Computed values

Q: What does HSE06 give for AlCr₂Mn₃ (space group P4/mmm) (-1.5% biaxial strain in the (001) plane)?
A: The D(E) averaged from about 0.2 eV below to about 0.2 eV above EF is 0.250 states/eV per atom, the total energy per atom referenced to zero strain is 9.738 meV atom⁻¹ and the average in-plane stress (tensile positive) is -9.398 GPa.

Task: estimate the WC result for TiPt2Ni (space group P4/mmm).
Answer: D(E) averaged from about 0.2 eV below to about 0.2 eV above EF 0.317 states/eV per atom and Fermi-surface average of vF 2.701 10⁵ m/s

Task: estimate the PBEsol result for BaIrO₆Rh (space group P312) (+1% uniaxial strain along [0001]).
Answer: D(E) averaged from about 0.2 eV below to about 0.2 eV above EF 0.670 states/eV per atom, total energy per atom referenced to zero strain 0.341 meV atom⁻¹ and axial stress under uniaxial loading (tensile positive) 0.751 GPa

Task: estimate the r2SCAN+D3(BJ)+SOC result for HfN₄Ti₂V (space group Pmm2).
Answer: D(E) averaged from about 0.2 eV below to about 0.2 eV above EF 0.531 states/eV per atom

Q: What does r2SCAN+rVV10 give for Se₄Te₂W₃ (space group P3̄m1)?
A: The D(E) averaged from about 0.2 eV below to about 0.2 eV above EF is 0.281 states/eV per atom.

Task: estimate the r2SCAN result for C₂Ge₃Pb₃ (space group Pmm2).
Answer: D(E) averaged from about 0.2 eV below to about 0.2 eV above EF 0.281 states/eV per atom

Task: estimate the r2SCAN result for BaLaO₅V₂ (space group P4/mmm).
Answer: D(E) averaged from about 0.2 eV below to about 0.2 eV above EF 0.619 states/eV per atom, spin polarization near EF 84.76 % and maximum site-projected spin moment 1.651 μ_B

Task: estimate the r2SCAN+D3(BJ)-ATM+SOC result for VSn2S3Se3 (space group R3) (+2.4% biaxial strain in the (0001) plane).
Answer: D(E) averaged from about 0.2 eV below to about 0.2 eV above EF 0.286 states/eV per atom, total energy per atom referenced to zero strain 11.26 meV atom⁻¹ and average in-plane stress (tensile positive) 3.140 GPa

Q: What does HSEsol+SOC give for AgSn (space group Pmma) (on the lattice of AgAl)?
A: The D(E) averaged from about 0.2 eV below to about 0.2 eV above EF is 0.315 states/eV per atom and the Fermi-surface average of vF is 10.41 10⁵ m/s.

Q: What does PBEsol give for CuRh₂V (space group Ama2) (on the lattice of VRh2Pt)?
A: The D(E) averaged from about 0.2 eV below to about 0.2 eV above EF is 0.604 states/eV per atom.

Task: estimate the PBEsol result for rock-salt AlAs (space group Fm-3m).
Answer: D(E) averaged from about 0.2 eV below to about 0.2 eV above EF 0.395 states/eV per atom, Fermi-surface average of vF 7.581 10⁵ m/s and relative energy vs. the sphalerite-type polymorph 202.0 meV atom⁻¹

Task: estimate the HSE06 result for MnNb₃ (space group Cmmm).
Answer: D(E) averaged from about 0.2 eV below to about 0.2 eV above EF 0.653 states/eV per atom and Fermi-surface average of vF 5.668 10⁵ m/s

Q: What does r2SCAN+SOC give for VNb3C2P2 (space group P3m1)?
A: The D(E) averaged from about 0.2 eV below to about 0.2 eV above EF is 0.369 states/eV per atom.

Q: What does SG4 give for CN₂Nb₂Ta₂ (space group Imm2)?
A: The D(E) averaged from about 0.2 eV below to about 0.2 eV above EF is 0.440 states/eV per atom.

Task: estimate the BEEF-vdW result for antiperovskite Co₃InN.
Answer: D(E) averaged from about 0.2 eV below to about 0.2 eV above EF 0.569 states/eV per atom, spin polarization near EF -43.86 % and maximum site-projected spin moment 0.985 μ_B

Task: estimate the HSE06 result for AuGaZr₂ (space group Cmmm).
Answer: D(E) averaged from about 0.2 eV below to about 0.2 eV above EF 0.520 states/eV per atom, Fermi-surface average of vF 5.522 10⁵ m/s, Voigt–Reuss–Hill shear modulus 51.73 GPa, E_VRH 136.6 GPa, Poisson's ratio (Hill) 0.320 and polycrystalline P-wave velocity 4.486 km s⁻¹